Calculated properties

r2SCAN+SOC predicts that the neutral palladium vacancy (VPd) (site 1 of 5) in tetragonal Pd₁₂Zr₃Mg (space group P4/mmm, #123) (32-atom supercell, referenced to the pure elements) (remark: doubtful: it includes the strain energy of another functional's geometry) has a ΔEf of 1.73 eV.
r2SCAN-L gives substitutional scandium on the titanium site (ScTi) in hexagonal Sn₃Ir₂Ti₃ (space group P-62m, #189) (1/9 substitution) (remark: doubtful: it includes the strain energy of another functional's geometry) a substitution energy of -0.54 eV.
DFT (LDA) gives a neutral barium antisite on the yttrium site (BaY) in trigonal Cu₂YBaGe₂ (space group P-3m1, #164) (24-atom supercell) a density of states within about 0.4 eV of the Fermi energy of 0.581 states/eV per atom.
r2SCAN+rVV10+SOC predicts that the neutral gallium vacancy (VGa) (site 2 of 4) in tetragonal Ga₉AgY₂ (space group P4/mmm, #123) (24-atom supercell) has a density of states within about 0.4 eV of the Fermi energy of 0.350 states/eV per atom.
DFT-r2SCAN predicts that the (110) surface of TaTcIrAl (space group F-43m) (8.7 Å film) has a work function of 4.69 eV.
HSE06+D3(BJ) predicts that trigonal Nb₂CSSe (space group P3m1, #156) has a density of states within about 0.2 eV of the Fermi energy of 0.185 states/eV per atom.
DFT-HSE06 gives the (100) surface of orthorhombic Sn₅In₂ (space group Immm, #71) (8.4 Å thick film) (remark: doubtful: it includes the strain energy of another functional's geometry) a surface formation energy of 0.35 J/m2.
DFT-r2SCAN predicts that the neutral antimony vacancy (VSb) (next to 1 Se and 5 Te) in a sheet of Sb₆SeTe₈ (30-atom supercell, referenced to the pure elements) has a ΔEf of 1.53 eV.
BEEF-vdW predicts that a neutral O interstitial in Y5Ag2In (space group I4/mcm) (32-atom cell, from the pure elements) (remark: doubtful: it includes the strain energy of another functional's geometry) has a ΔEf of -6.23 eV.
DFT-HSE06 gives the (010) surface of monoclinic CdPbOCl₂ (space group P2₁/c, #14) (12.1 Å thick film) a mean nearest-neighbour distance of 2.349 Å, a slab thickness d between the centres of the outermost atoms of 12.04 Å and a shortest interatomic contact of 2.210 Å.
r2SCAN+D3(BJ) predicts that orthorhombic MoV₃ (space group Cmcm, #63) has a density of states within about 0.2 eV of the Fermi energy of 1.262 states/eV per atom.
HSE03 gives IrCo2Ni (space group P-6m2) a density of states within about 0.2 eV of the Fermi energy of 0.340 states/eV per atom, a spin polarization around the Fermi energy of -28.22 % and a largest on-site spin moment of 2.189 μ_B.
TPSSh predicts that NbSe2Cl2 (space group P-1) has a theoretical widest DOS gap near the Fermi level EF of 1.745 eV and a theoretical E_LUMO − E_HOMO of 1.745 eV.
SevenNet-l3i5 (machine-learned potential) predicts that substitutional antimony on the scandium site (SbSc) in hexagonal TaScN₂ (space group P6₃/mmc, #194) (1/8 substitution) has a substitution energy of 7.20 eV.
DFT-HSE06 gives the neutral zinc vacancy (VZn) (next to 8 Sc and 6 Zn) in rhombohedral Zn₃Sc₄Si (space group R-3m, #166) (32-atom supercell) a density of states within about 0.4 eV of the Fermi energy of 0.557 states/eV per atom.
N12-SX predicts that the (11-20) surface of rhombohedral LaSrAsS (space group R3m, #160) (6.5 Å thick film) (remark: doubtful: it includes the strain energy of another functional's geometry) has a surface formation energy of 1.06 J/m2.